Computed values

* zinc-blende CdTe (F-43m, cubic), As_Te–P_Te center, charge state +2: DFT (r2SCAN) (remark: such values missed their lab check, which had only other elements) initial-state Te 3d core-level binding energy shift relative to the pristine crystal for an atom 5.7 Å from the defect center (higher value of 2 inequivalent site types at that distance) 0.39 eV, initial-state Cd 3d BE shift vs. pristine bulk (one atom, 5.7 Å from defect center) 0.79 eV, initial-state Te 3d BE shift vs. pristine bulk (one atom, 5.8 Å from defect center) 0.52 eV, initial-state Cd 3d BE shift vs. pristine bulk (one atom, 5.8 Å from defect center) 0.81 eV, initial-state Te 3d BE shift vs. pristine bulk (one atom, 6.4 Å from defect center) 0.54 eV